Simulation summary

1. Sn₂Ir (Fm3̄m), (111) slab, 14.7-Å-thick slab: LDA work function Φ 4.4 eV